a-InGaZnO4, O atom (bonded to 1 In, 1 Ga and 1 Zn; 2.93 Å from the defect) at an O vacancy (charge +2; the missing O was bonded to 1 In, 2 Ga and 1 Zn; nearest metals Ga at 2.2 Å, Ga at 2.2 Å, In at 2.3 Å, Zn at 2.7 Å and In at 3.3 Å)
functional: r2SCAN meta-GGA
remark: such values missed their lab check; a learned potential made the glass
¹⁷O NMR quadrupolar coupling parameter C_Q: 3.98 MHz
electric field gradient asymmetry parameter: 0.39

B4 zinc(II) oxide, complex formed by Li substituting for Zn and a missing O atom, in its lowest form at each charge
functional: r2SCAN meta-GGA
remark: not checked against measurements
minimum principal component of the elastic dipole tensor, charge state +1, Fermi level at the valence band maximum (positive for expansion): 6.1 eV
elastic dipole P_mid (intermediate eigenvalue, positive for outward expansion of the crystal), charge +1, E_F = VBM: 7.9 eV
largest principal value of the elastic dipole tensor in charge state +1 with the Fermi level at the VBM (positive for lattice expansion): 8.8 eV

amorphous WO3 with 4.1 OH/nm² (model of the native oxide on W), reaction O-H* + MoO2Cl2 → O-MoO2Cl* + HCl at a full inhibitor layer of ethanol (bound by EtOH + OH* → C2H5O* + H2O; 3.4 per nm²), 1.46 nm² cell, gas at 10 Pa
functional: transition-state theory on ωB97M-V//r²SCAN+rVV10
remark: not checked against measurements; one patch of a glass that a learned potential made; with estimated vibrations
log10(r_net / s⁻¹) per site at 250 °C, competing reactions neglected: -3.3
log10(r_net / s⁻¹) per site at 400 °C, competing reactions neglected: -2.6
log10(r_net / s⁻¹) per site at 550 °C, competing reactions neglected: -2.1

2H-MoSe2 (P63/mmc) with Re on 12.5% of the Mo sites (2.0×10²¹ cm⁻³), bulk layered crystal, periodic array of neutral dopants, at the undoped r2SCAN+rVV10 lattice, no spin-orbit coupling
functional: r²SCAN on r²SCAN+rVV10 geometries
remark: not checked against measurements
number of free electrons donated by each dopant atom: 1